{"formula": "an O vacancy near the interface of HfO2/SiO2 on Si(110)", "case": "1.2 Å into the amorphous SiO2 from interface 1, the upper (110) face of Si against SiO2, at a site bonded to 2 Si", "xc": "HSE", "remark": "one site in one model; one charge is only metastable; a charge may be bound only by the small cell; this method missed its lab check", "E − Ev of Si for the vertical -2 → -1 transition [eV]": 1.59, "lattice relaxation energy following the vertical -2 → -1 transition [eV]": 0.21, "mass-weighted atomic displacement on charge capture or emission, ΔQ (-1/-2) [amu^½ Å]": 3.5}
{"formula": "interstitial H near the interface of ZrO2/SiO2 on Si(001)", "case": "0.7 Å into the amorphous SiO2 from interface 1, the upper (001) face of Si against SiO2, bonded to 2 Si at charge +1, bonded to 1 Zr at charge -1", "xc": "HSE", "remark": "one site in one model; a metastable level; its rebonding leaves an atom further out short of a bond; its depth differs with its charge; this method missed its lab check; includes rebonding", "E − Ev of Si for the vertical 0 → +1 transition [eV]": 0.14, "lattice relaxation energy following the vertical 0 → +1 transition [eV]": 0.65, "mass-weighted atomic displacement on charge capture or emission, ΔQ (+1/0) [amu^½ Å]": 8.8}
{"formula": "an O vacancy near the interface of SiO2 on Si(001) (model 3)", "case": "0.4 Å into the amorphous SiO2 from interface 1, at a site bonded to 2 Si", "xc": "HSE", "remark": "one site in one model; a metastable level; this method missed its lab check; includes rebonding", "E − Ev of Si for the vertical +2 → +1 transition [eV]": 0.48, "lattice relaxation energy following the vertical +2 → +1 transition [eV]": 0.21, "mass-weighted atomic displacement on charge capture or emission, ΔQ (+2/+1) [amu^½ Å]": 10.9}
{"formula": "vacant O site near the interface of the Al2O3/SiO2 stack on the (001) face of Si", "case": "0.9 Å into the amorphous SiO2 from interface 4, the lower (001) face of Si against SiO2, at a site bonded to 2 Si", "xc": "HSE", "remark": "one site in one model; a metastable level; includes a wider rearrangement of the stack; not converged with the cell's size; this method missed its lab check", "E − Ev of Si for the vertical +2 → +1 transition [eV]": 0.74, "lattice relaxation energy following the vertical +2 → +1 transition [eV]": 0.43, "E − Ev of Si for the vertical +1 → +2 transition [eV]": 0.00, "lattice relaxation energy following the vertical +1 → +2 transition [eV]": 0.31, "mass-weighted atomic displacement on charge capture or emission, ΔQ (+2/+1) [amu^½ Å]": 3.3}
{"formula": "O interstitial near the HfO2–Si(001) interface", "case": "0.7 Å into the Si from interface 1, the upper (001) face of Si against HfO2, bonded to 2 Hf + 1 Si at charge 0, bonded to 3 Hf at charge -2", "xc": "HSE", "remark": "one site in one model; a metastable level; includes a wider rearrangement of the stack; its rebonding leaves an atom further out short of a bond; not converged with the cell's size; its depth differs with its charge; this method missed its lab check; includes rebonding", "E − Ev of Si for the vertical -1 → -2 transition [eV]": 1.18, "lattice relaxation energy following the vertical -1 → -2 transition [eV]": 0.73, "mass-weighted atomic displacement on charge capture or emission, ΔQ (-1/-2) [amu^½ Å]": 10.9}
{"formula": "single Si vacancy in the near-interface region of Al2O3 on (001)-oriented Si", "case": "1.8 Å into the Si from interface 2, the lower (001) face of Si against Al2O3, at a site bonded to 4 Si", "xc": "HSE", "remark": "one site in one model; a nearby site is lower; a lower state of another sort isn't counted; includes a wider rearrangement of the stack; the carrier is trapped on other atoms nearby; this method missed its lab check", "E − Ev of Si for the vertical -2 → -1 transition [eV]": 0.73, "lattice relaxation energy following the vertical -2 → -1 transition [eV]": 0.40, "mass-weighted atomic displacement on charge capture or emission, ΔQ (-1/-2) [amu^½ Å]": 2.8}